Simulation summary

Calculations on the N–La complex (NO–LaZr) in monoclinic ZrO$_{2}$ (P2$_{1}$/c, #14) (-1 charge state, spin-1/2, at the O site with 4 Zr neighbors at an average distance of 2.21 Å, near-C1 symmetry) with r2SCAN on HSE06 geometries (remark: this charge is never the stable one) yield a N↑ − N↓ summed over all La atoms of 0.05 electrons, a N↑ − N↓ summed over all N atoms of 0.79 electrons, a N↑ − N↓ summed over all O atoms of 0.17 electrons and a N↑ − N↓ summed over all Zr atoms of -0.01 electrons. With r2SCAN on HSE06 geometries, we obtain for La on Zr's site next to a vacancy of O in ZrSiO4 (I41/amd) (charge +2, spin 1/2, about C1 symmetry) (remark: the defect's images may have set the spin's place) a N↑ − N↓ summed over all La atoms of 0.01 electrons, a N↑ − N↓ summed over all O atoms of 1.03 electrons, a N↑ − N↓ summed over all Si atoms of -0.01 electrons and a N↑ − N↓ summed over all Zr atoms of -0.02 electrons.